DFT results

* filled skutterudite CaFe4P12: r²SCAN μ_0M_s 0.081 T, spin polarization at the Fermi level -83 %
* Y3Ni8Al (space group R3m): r²SCAN per-atom electron population of the occupied Y(4d) states 2.4, Y 4d-band center vs. EF (occupied states) -2.72 eV, per-atom electron population of the occupied Ni(3d) states 8.9, Ni 3d-band center vs. EF (occupied states) -1.94 eV, per-atom electron population of the occupied Al(3p) states 2.3, Al 3p-band center vs. EF (occupied states) -3.51 eV
* MnRh5Ga4 (space group No. 123): r²SCAN Mn 3d contribution to N(EF) in states per eV per Mn atom 0.12, Rh 4d contribution to N(EF) in states per eV per Rh atom 0.22, Ga 4s contribution to N(EF) in states per eV per Ga atom 0.039, Ga 4p contribution to N(EF) in states per eV per Ga atom 0.095
* LaPd2Ag (space group No. 59): r²SCAN average La Bader charge 1.56 e, average Pd Bader charge -0.63 e, average Ag Bader charge -0.29 e